Computed values

Formula; Case; Theory; Remark; Ge–H distance in the product (broken bond) [Å]; Mayer bond order of the broken Ge-H bond in the product; new Rh–Ge bond length in the product [Å]; Product Mayer bond order for the newly created Rh–Ge bond; new Rh–H bond length in the product [Å]; Product Mayer bond order for the newly created Rh–H bond
the gas-phase oxidative addition Rh(C2H4)2(acac) + GeH4 → RhH(C2H4)2(GeH3)(acac); acac: acetylacetonate; ωB97X-D3(BJ); a species has a lower, rearranged form; 2.52; 0.07; 2.38; 0.93; 1.54; 0.79